| Compound | Space group | Functional | Bulk modulus B_0 [GPa] |
|---|---|---|---|
| CsRbO2Cl | Cm | SevenNet-0 (machine-learned potential) | 15 |